trigonal WVS₂Se₂ [No. 156] / PBE+D3(BJ) / net spin moment 0.13 μ_B/atom
cubic HfTi₃Se₈ [No. 215], at the lattice parameters of HfZr₃Se₈ / DFT-r2SCAN / theoretical minimum direct energy gap 0.323 eV
trigonal ZrTi₂S₆ [No. 164], at the lattice parameters of ZrSn₂S₆ / PBE+rVV10L / hole effective mass (harmonic mean over directions) 0.791 m_0
rhombohedral B₆N₅Sb [No. 155] / rev-vdW-DF2 / theoretical electronic band gap 0.72 eV
orthorhombic calcium chloride [No. 58] / DFT-PBEsol / formation enthalpy -2.44 eV per atom [experiment: formation enthalpy = -795 kJ/mol (298.15 K)]
ZrSSe, 2D slab / DFT-PBEsol / formation enthalpy -1.45 eV per atom
trigonal Sn₄S₇Te [No. 156], (0001) in-plane biaxial strain of +3% / r2SCAN+D3(BJ) / volume per atom 24.9 Å^3/atom
tetragonal KLaZr₂O₆ [No. 121], under an applied pressure of 4.5 GPa / DFT (LDA) / volume per atom 13.0 Å^3/atom